Calculated properties

compound, system, theory, remark, log10 of the uptake rate on oxidised TiN over that on SiOCH at 250 °C, log10 of the uptake rate on oxidised TiN over that on SiOCH at 350 °C
"TiN(111), with a full layer of O in the places of the next N, and H on one O in three versus methylated amorphous SiO2 (a model of SiOCH), with 2.8 Si-CH3 and 1.4 OH per nm²", "initial uptake of bis(ethylcyclopentadienyl)ruthenium after the inhibitor (dimethylamino)trimethylsilane (100 Pa; a layer with a one-molecule gap in each cell wherever it stays, which leaves SiOCH with none), precursor supplied at 10 Pa", transition-state theory on r2SCAN+rVV10 (no better than guessing on published processes), "this method missed its lab check on sticking probabilities; first steps on ideal surfaces, not a film's selectivity; one patch of a glass that a learned potential made; the slab may have a lower form; this approach missed its lab check on selectivity; uptake on SiOCH may be too high; uptake on oxidised TiN is rough", 4.3, 2.8